{"formula": "low-cristobalite SiO2(101) (single-silanol coverage: 4.9 nm⁻²)", "case": "band of the antisymmetric Mo-Cl stretch of Cl bonded to Mo (one mode per cell) at the reacting site after the step O-MoCl4* + AlEt3 → O-MoEtCl3* + AlEt2Cl (earlier: MoCl5 binds at O-H and loses Cl as HCl), 1.6 nm² supercell", "xc": "r²SCAN+rVV10", "remark": "the product may have lower forms", "d_avg of the bonds involved in the stretching mode [Å]": 2.296, "Cartesian force constant of the bonded pair projected onto the bond axis [eV/Å²]": 10.7}